Simulation summary

DFT (PBE) predicts that a neutral Si interstitial in CdSiN2 in R3m (28-atom cell, from the pure elements) (remark: doubtful) has a formation energy E_f of -0.06 eV.
DFT (PBEsol) gives the neutral vacancy in tellurium in Pm-3m (32-atom cell, chemical potentials of the pure elements) a formation energy E_f of 0.42 eV. Experiment gives Te (P3121) a vacancy formation energy of 0.8 eV (single crystal, approximate, from quenched-in acceptor concentration attributed to vacancies, quenching).
DFT (PBEsol) predicts that the neutral aluminum self-interstitial in wurtzite aluminium arsenide (48-atom cell, As-rich growth conditions) (remark: doubtful: it includes the strain energy of another functional's geometry) has a formation energy E_f of 3.77 eV.
PW91 predicts that a neutral Ge vacancy in ZrGeSb in P4/nmm (24-atom cell, from the pure elements) (remark: doubtful: it includes the strain energy of another functional's geometry) has a formation energy E_f of 1.69 eV.
r2SCAN meta-GGA gives a neutral missing carbon atom (site 6 of 7) in tungsten molybdenum carbide (W5Mo2C7) in Cm (42-atom cell, chemical potentials of the pure elements) a formation energy E_f of 2.41 eV.
DFT (PBE) predicts that a neutral missing aluminum atom in scandium indium aluminum nitride (ScInAlN3) in P3m1 (24-atom cell, chemical potentials of the pure elements) (remark: doubtful: it includes the strain energy of another functional's geometry) has a formation energy E_f of 7.15 eV.
PET-MAD-S 1.6 (machine-learned potential) gives a neutral Cu vacancy in Cu in I4/mmm (under -0.8% of biaxial strain in the (001) plane, 27-atom cell, from the pure elements) a formation energy E_f of 1.21 eV. Experimentally, Cu (fcc, Fm-3m) has a vacancy formation energy of 1.24 eV (monovacancy, positron annihilation).
DFT (PBE) gives a neutral Sb vacancy (site 2 of 2) in Al2Ga2AsPSb2 in Pm (32-atom cell, from the pure elements) a formation energy E_f of 2.00 eV.
PBEsol+D3 gives a neutral missing arsenic atom (next to 3 Al and 1 Ga) in gallium aluminum arsenide (GaAl2As3) in P3m1 (24-atom cell, chemical potentials of the pure elements) (remark: doubtful: it includes the strain energy of another functional's geometry) a formation energy E_f of 3.79 eV.
PET-OMat-S (machine-learned potential) predicts that a neutral missing zirconium atom in trizirconium tetranitride in I-43d (28-atom cell, Zr-rich growth conditions) has a formation energy E_f of 11.19 eV.
RPBE gives a neutral missing nitrogen atom (next to 5 Nb and 1 Ta) in ordered Ta0.25Nb0.75N in Pmm2 (32-atom cell, chemical potentials of the pure elements) (remark: doubtful: it includes the strain energy of another functional's geometry) a formation energy E_f of 4.37 eV.
PET-OMAD-S (machine-learned potential) predicts that a neutral H interstitial in TiSb2 in I4/mcm (24-atom cell, Sb-rich) has a formation energy E_f of 0.58 eV.
DFT (PBE) predicts that a neutral O vacancy (next to 1 Ge) in Sn2GeSiO8 in I-4 (24-atom cell, from the pure elements) has a formation energy E_f of 3.15 eV.
DFT (PBE) gives a neutral Si vacancy (4-fold site) in Ge3Si3N8 in R-3m (28-atom cell, from the pure elements) a formation energy E_f of 9.75 eV.
DFT (PBE) gives a neutral Li vacancy (next to 8 Li) in Li3Sb in Fm-3m (64-atom cell, Li-rich) (remark: doubtful: it includes the strain energy of another functional's geometry) a formation energy E_f of 0.78 eV.
r2SCAN+rVV10 predicts that a neutral missing aluminum atom in RuCoAl2 intermetallic in Fm-3m (32-atom cell, chemical potentials of the pure elements) (remark: doubtful: it includes the strain energy of another functional's geometry) has a formation energy E_f of 4.70 eV.
r2SCAN meta-GGA predicts that a neutral Te-on-Se antisite in a sheet of HfSeTe (48-atom cell, from the pure elements) (remark: doubtful: it includes the strain energy of another functional's geometry) has a formation energy E_f of 0.92 eV.
r2SCAN meta-GGA predicts that a neutral Ga vacancy in a sheet of InGaSSe (36-atom cell, from the pure elements) has a formation energy E_f of 2.72 eV.
MACE-MPA-0 (machine-learned potential) predicts that a neutral missing niobium atom in NbMn2Al intermetallic in Fm-3m (32-atom cell, chemical potentials of the pure elements) has a formation energy E_f of 3.23 eV.
PET-MAD-S 1.6 (machine-learned potential) predicts that a neutral missing carbon atom (next to 5 Al) in aluminum zirconium carbide (Al4Zr2C5) in R-3m (33-atom cell, chemical potentials of the pure elements) has a formation energy E_f of 0.72 eV.
DFT (PBE) predicts that a neutral missing selenium atom in Cd3SeTe2 in C2 (24-atom cell, chemical potentials of the pure elements) (remark: doubtful: it includes the strain energy of another functional's geometry) has a formation energy E_f of 1.63 eV.
PET-OMat-S (machine-learned potential) predicts that a neutral missing zinc atom (next to 4 S) in Zn3Mg3S5Se in P3m1 (36-atom cell, chemical potentials of the pure elements) has a formation energy E_f of 3.90 eV.
DFT (PBE) gives a neutral missing aluminum atom (site 3 of 5) in Ti4PtAl7 intermetallic in Pmmm (24-atom cell, chemical potentials of the pure elements) a formation energy E_f of 2.36 eV.
DFT-LDA predicts that a neutral tungsten-on-molybdenum antisite in tungsten molybdenum silicide (WMo2Si6) in C222 (36-atom cell, chemical potentials of the pure elements) (remark: doubtful: it includes the strain energy of another functional's geometry) has a formation energy E_f of 0.57 eV.
r2SCAN meta-GGA predicts that a neutral missing cobalt atom in titanium cobalt nickel silicide (TiCoNi2Si2) in Pmc2_1 (24-atom cell, chemical potentials of the pure elements) (remark: doubtful: it includes the strain energy of another functional's geometry) has a formation energy E_f of 1.24 eV.
r2SCAN meta-GGA gives a neutral missing bismuth atom in anti-ThCr2Si2-type BiLa2O2 (25-atom cell, chemical potentials of the pure elements) a formation energy E_f of 1.34 eV.
DFT (PBE) gives neutral oxygen at an interstitial site in ordered Cs0.5K0.5Br in R-3m (28-atom cell, chemical potentials of the pure elements) a formation energy E_f of 0.91 eV.
MACE-MPA-0 (machine-learned potential) gives a neutral niobium-on-tantalum antisite (site 2 of 2) in ordered Ta0.8Nb0.2N in P-6m2 (40-atom cell, chemical potentials of the pure elements) a formation energy E_f of 0.02 eV.
MACE-MPA-0 (machine-learned potential) predicts that a neutral missing cadmium atom in ScCd3 intermetallic in P6_3/mmc (24-atom cell, Cd-rich growth conditions) has a formation energy E_f of 1.22 eV.
r2SCAN meta-GGA predicts that a neutral S vacancy (site 1 of 5) in Cu6SeS5 in P3m1 (36-atom cell, from the pure elements) has a formation energy E_f of 1.71 eV.
DFT-LDA predicts that the neutral vacancy (site 2 of 2) in carbon in C2/m (36-atom cell, chemical potentials of the pure elements) (remark: doubtful: it includes the strain energy of another functional's geometry) has a formation energy E_f of 8.17 eV.
PET-OMAD-S (machine-learned potential) predicts that a neutral missing zinc atom in calcium zinc antimonide (CaZn2Sb2) in P-3m1 (30-atom cell, chemical potentials of the pure elements) has a formation energy E_f of 1.07 eV.